{"formula": "FeRh3 intermetallic", "sg": "I4/mmm", "xc": "r2SCAN", "elastic constant C11 [GPa]": 340, "elastic constant C12 [GPa]": 208, "elastic constant C13 [GPa]": 184, "elastic constant C33 [GPa]": 347, "elastic constant C44 [GPa]": 158, "elastic constant C66 [GPa]": 173}